Calculated properties

tetragonal Sc4O5 [#87] by r2SCAN -> volume 11.6 Å³ per atom
monoclinic Li2DySbS4 [#10] by r2SCAN (remark: 4f levels left out) -> ΔE_hull 30 meV atom⁻¹, volumetric mass density 4.33 g/cm^3, E_form (SOC) -1.421 eV per atom
triclinic C2H8N4O4Se [#2] by r2SCAN+rVV10 -> me* (DOS) 4.9 mₑ, conduction band effective density of states Nc at 300 K 2.7e+20 cm⁻³, energy offset of the second conduction band from the first 0.09 eV, hole effective mass 3.6 mₑ, hole density-of-states effective mass 5.3 mₑ, effective density of states in the valence band at 300 K 3e+20 cm⁻³
monoclinic Ta2PtSe4S2 [#12] by HSE06 -> theoretical band gap 0.00 eV
triclinic C7H5O2Cl [#2] by r2SCAN+rVV10 -> effective mass of electrons (6° from the normal to the a–c plane) 2.4 mₑ, me* (16° from [100]) 3.6 mₑ, conduction-band effective mass at 18° from the normal to the (001) plane 17 mₑ
triclinic Zr2MoO6 [#2] by r2SCAN+U -> local magnetic moment on Mo 1.15 Bohr magnetons
Ca3CoNb2O9 [P21/c] by r2SCAN+U -> ΔE_hull 0.0 meV atom⁻¹, volumetric mass density 4.71 g/cm^3
tetragonal ZnAu2GeTe4 [#121] by HSE06 -> theoretical band gap 0.00 eV
orthorhombic La2YCuTe5 [#36] by r2SCAN+rVV10 -> energy spacing of the two uppermost valence bands 0.19 eV
triclinic V2P4S13 [#2] by r2SCAN+rVV10 -> C24 -9.6 GPa, C25 0.8 GPa, C26 6.6 GPa, C34 -1.4 GPa, C35 8.3 GPa, C36 -4.9 GPa
Ag2RuF8 [C2/m] by r2SCAN -> volume 15.0 Å³ per atom
In5Bi3 [I4/mcm] by r2SCAN+rVV10 -> heat of formation 0.02 eV per atom
FeNi2Rh3 [Cmmm] by r2SCAN -> volume 12.7 Å³ per atom
cubic Lu3Ni6Si2 [#229] by r2SCAN -> CIE L* 85, CIELAB a* -3, b* 11, C*ab 12
rhombohedral Mg2Fe3Sb [#166] by r2SCAN -> volume 16.3 Å³ per atom
LiZnBO3 [P-1] by GW (G0W0 from r2SCAN) -> theoretical direct band gap 6.81 eV, VBM quasiparticle weight Z 0.80, quasiparticle weight at the conduction band minimum 0.85, bandgap calculated with spin–orbit coupling (SOC) 6.72 eV, theoretical minimum direct band gap with spin-orbit coupling 6.81 eV